DFT results

## Cu2FePt [No. 119]
PBEsol+DMFT results
largest local d moment surviving at long times in the paramagnet: 2.619 μ_B
largest equal-time local magnetic moment of any d shell: 2.795 μ_B

## AlGeTa4 [No. 97]
rev-vdW-DF2 results
remark: doubtful: it includes the strain energy of another functional's geometry
ΔE_f: -0.2 eV atom⁻¹

## CuHf6SeTe [No. 174]
r²SCAN results
ΔE_f: -0.5 eV atom⁻¹

## Ag6Si2Sr [No. 123]
WC results
density of electronic states g(E) within roughly 0.2 eV on either side of the Fermi level: 0.303 states/eV per atom

## CaLaZn [I4mm]
vdW-DF-cx results
mean atomic volume: 29 Å³/atom

## Al2Ir2MnRhZr2 [No. 115]
MACE-MPA-0 (machine-learned potential) results
ΔE_f: -0.8 eV atom⁻¹

## TaSe2 [P-6m2], +1.8% shear strain between [1-100] and [0001]
r²SCAN+D3(BJ) results
⟨d_NN⟩: 2.591 Å
shortest Se–neighbor distance in the first coordination shell: 2.589 Å
maximum first-shell Se–neighbour separation r_max: 2.597 Å

## FePdPt2 [No. 47], on the lattice of FePt2Ni
vdW-DF-cx results
density of electronic states g(E) within roughly 0.2 eV on either side of the Fermi level: 0.971 states/eV per atom
⟨v_F⟩: 3.655 10⁵ m/s
spin polarization P close to the Fermi level: 6.47 %
maximum local spin moment: 2.939 μ_B

## BiIn2SbZr12 [No. 202]
r²SCAN results
density of electronic states g(E) within roughly 0.4 eV on either side of the Fermi level: 1.127 states/eV per atom

## HKP [No. 1]
GW (G₀W₀@r²SCAN) results
calculated E_gap: 3.7 eV

## BSiTi3 [No. 63]
r²SCAN results
density of electronic states g(E) within roughly 0.2 eV on either side of the Fermi level: 0.644 states/eV per atom

## LiS [No. 139]
GGA-PBEsol results
mean atomic volume: 20 Å³/atom

## orthorhombic Br3CsPb [No. 62], -0.5% biaxial strain in the (010) plane
r²SCAN results
electron effective mass: 0.71 m₀

## Mg2CdI6 [C2/m], at 2 GPa
LDA results
mean atomic volume: 31 Å³/atom

## CdF6GaIn [No. 149]
r²SCAN results
ΔE_f: -2.5 eV atom⁻¹

## NaAuTe2 [C2/m], -1% biaxial strain in the (001) plane
r²SCAN results
remark: doubtful
lattice parameter c: 6.895 Å
lattice strain Δd/d_0 of the (001) planes: 0.780 %